crystal, system, functional, remark, initial-state O 1s binding-energy shift (relative to its element's mean in the defect-free film) [eV], initial-state O 1s binding-energy shift (relative to the same atom without the defect) [eV]
amorphous InGaZnO4 (cooled at 3 K/ps), "O atom (bonded to 1 In and 2 Ga; 3.19 Å from the defect) at an O vacancy holding one H (charge -1; as H on metal; the missing O was bonded to 1 Ga and 2 Zn; nearest metals Ga at 1.8 Å, Zn at 2.0 Å, Zn at 2.7 Å, Ga at 3.0 Å and Ga at 3.3 Å)", r2SCAN meta-GGA, "not checked against measurements; a learned potential made the glass; metals trap two of the electrons, and in HSE06 such forms are almost never as stable as charge +1; includes a lasting rearrangement of the glass; without the cell's charged background, about 0.2 eV higher per unit of positive charge; with the core hole its sign may differ", 0.06, -0.22
Ga-Zn-O in the amorphous phase (Ga:Zn at. ratio 1:2), "O atom (bonded to 4 Zn; 3.35 Å from the defect) at an O vacancy holding one H (charge +1; as H on metal; the missing O was bonded to 1 Ga and 3 Zn; nearest metals Ga at 1.8 Å, Zn at 1.9 Å, Zn at 2.4 Å, Zn at 3.0 Å and Zn at 3.2 Å)", r2SCAN meta-GGA, "not checked against measurements; a learned potential made the glass; without the cell's charged background, about 0.2 eV higher per unit of positive charge; with the core hole its sign may differ", -0.07, -0.20
"In-Ga-Zn oxide (amorphous, 3:1:1 metal atomic ratio)", "O atom (bonded to 2 In, 1 Ga and 1 Zn; 3.56 Å from the defect) at an O vacancy (charge 0; the missing O was bonded to 2 In and 1 Zn; nearest metals In at 1.3 Å, In at 2.2 Å, Zn at 2.8 Å, Ga at 3.2 Å and In at 3.5 Å)", r2SCAN meta-GGA, not checked against measurements; a learned potential made the glass; includes a lasting rearrangement of the glass; with the core hole its sign may differ, 0.03, -0.27
"In-Ga-Zn oxide (amorphous, 1:2:1 metal atomic ratio)", "O atom (bonded to 4 In; 3.27 Å from the defect) at an O vacancy (charge 0; the missing O was bonded to 1 In, 2 Ga and 1 Zn; nearest metals Ga at 1.6 Å, In at 1.7 Å, Ga at 2.5 Å, Zn at 2.6 Å and In at 3.8 Å)", r2SCAN meta-GGA, not checked against measurements; a learned potential made the glass; with the core hole its sign may differ, 0.00, 0.03
amorphous In-Ga-Zn oxide (In:Ga:Zn = 1:1:2), "O atom (bonded to 2 Ga and 1 Zn; 3.13 Å from the defect) at an O vacancy (charge 0; the missing O was bonded to 2 Ga and 1 Zn; nearest metals Ga at 1.6 Å, Ga at 1.6 Å, Zn at 2.4 Å, Zn at 3.2 Å and Zn at 3.6 Å)", r2SCAN meta-GGA, not checked against measurements; a learned potential made the glass; with the core hole its sign may differ, -0.19, -0.14